Computed values

* N vacancy with added H near the Al2O3/GaN(0001) interface, d = 0.9 Å into GaN, interface 2: N-polar GaN(000-1)/Al2O3: TASK (remark: one site in one model; a metastable level in HSE06; the same calculation in HSE06 missed its lab check) transition level above valence band of GaN (+1/0) 1.92 eV